{"compound": "Co2Au2O5", "space_group": "P42mc", "method": "r2SCAN+U", "volume [Å³/atom]": 13.8}